* amorphous InGaZnO4, O atom (neighbours Ga at 1.83 Å (which has 4 O), Zn at 1.89 Å (4 O), Zn at 2.20 Å (4 O), In at 2.30 Å (6 O); 2.82 Å from the defect) at an O vacancy holding two H (charge +1; as two H on metals; the missing O was bonded to 1 Ga and 2 Zn; nearest metals Zn at 1.7 Å, Zn at 2.6 Å, Ga at 3.5 Å, Zn at 3.5 Å and Zn at 3.5 Å): LAK on r²SCAN geometries (remark: a learned potential made the glass; this form is never the stable one in HSE06) Fermi contact coupling A_iso of ¹⁷O -25.2 MHz, smallest-magnitude principal value of the ¹⁷O hyperfine tensor -17.7 MHz, ¹⁷O hyperfine principal value (intermediate in magnitude) -18.0 MHz, principal ¹⁷O hyperfine coupling constant of largest magnitude -39.8 MHz